DFT results

When the reaction O-SiMe2(NMe2)* + MeOH → O-SiMe2(OMe)* + HNMe2 (co-reactant's ligand exchange; following O-H* + SiMe2(NMe2)2 → O-SiMe2(NMe2)* + HNMe2; the grafted Si is bonded to one O of the surface) on hydroxylated (101) surface of α-cristobalite SiO$_2$, 4.9 OH nm⁻², all single silanols (1.63 nm² simulation cell) is calculated with r2SCAN+rVV10 (remark: this method missed its lab check on barriers; a higher saddle may lie on the way), the barrier height referenced to the adsorbed state is 1.19 eV and the TS energy vs. separated reactants is 0.38 eV.